Cr5B3 in I4/mcm, at 300 K / r2SCAN meta-GGA (remark: metallic, and in good metals electrons carry most of the heat; the lattice part leaves out scattering by electrons, so may be too high) / lattice heat conductivity 53 W/m-K / isotopically pure lattice thermal conductivity 58 W/m-K / phonon thermal conductivity κ_ph in grains of size 100 nm 22 W/m-K / lattice heat diffusivity 16 mm²/s / ρc_v 3.38 MJ/(m³ K) / heat-capacity-weighted anharmonic linewidth (% of frequency) 0.31 [experiment: thermal conductivity = 15.8 W/(m K) (293 K)]
BiCu₂O₄ in Fddd / r2SCAN meta-GGA (remark: has imaginary modes; without LO-TO splitting) / maximum zone-center phonon frequency (no LO-TO splitting) 593 cm-1